Li3Bi (P63/mmc) by MACE-MPA-0 (machine-learned potential) (remark: without LO-TO splitting) → highest optical phonon frequency at Γ 368 cm^-1
W₂ReO₉ (P4/mmm) by PET-OMat-S (machine-learned potential) (remark: without LO-TO splitting) → highest optical phonon frequency at Γ 907 cm^-1
orthorhombic nickel germanide by GGA-PBEsol (remark: without LO-TO splitting) → highest optical phonon frequency at Γ 279 cm^-1
calcium titanate (R3m) by GGA-PBE (remark: without LO-TO splitting) → highest optical phonon frequency at Γ 614 cm^-1
ordered Ge₀.₅Sn₀.₅O₂ (Cmmm) by rigid-ion Morse (force field) (remark: without LO-TO splitting) → highest optical phonon frequency at Γ 917 cm^-1
SrInBi (P6₃/mmc) by PET-OMAD-S (machine-learned potential) (remark: without LO-TO splitting) → highest optical phonon frequency at Γ 139 cm^-1
L12 TiPd₃ by MACE-MPA-0 (machine-learned potential) (remark: without LO-TO splitting) → highest optical phonon frequency at Γ 215 cm^-1
NiAs-type MnSe (P63/mmc), +3% biaxial strain in the (0001) plane, other dimensions held by GGA-PBE (remark: without LO-TO splitting) → highest optical phonon frequency at Γ 183 cm^-1
AgAuCuSn (P3m1) by PET-OMAD-S (machine-learned potential) (remark: without LO-TO splitting) → highest optical phonon frequency at Γ 218 cm^-1
ordered InP₀.₂₅As₀.₇₅ (I-42m) by PET-OMat-S (machine-learned potential) (remark: without LO-TO splitting) → highest optical phonon frequency at Γ 287 cm^-1
ordered Zr₀.₅Ti₀.₅N (P4/mmm) by PET-OMat-S (machine-learned potential) (remark: without LO-TO splitting) → highest optical phonon frequency at Γ 537 cm^-1
CaO2 (I4/mmm) by GGA-PBEsol (remark: without LO-TO splitting) → highest optical phonon frequency at Γ 921 cm^-1
ordered AlP₀.₅As₀.₅ (P2₁3) by GGA-PBE (remark: without LO-TO splitting) → highest optical phonon frequency at Γ 409 cm^-1
hexabromodisilane (C2/m) by DFT-LDA (remark: without LO-TO splitting) → highest optical phonon frequency at Γ 550 cm^-1
CdHgSSe (R3m) by PET-OMAD-S (machine-learned potential) (remark: without LO-TO splitting) → highest optical phonon frequency at Γ 256 cm^-1
HfGeO4 (Pmmn) by GGA-PBEsol (remark: without LO-TO splitting) → highest optical phonon frequency at Γ 772 cm^-1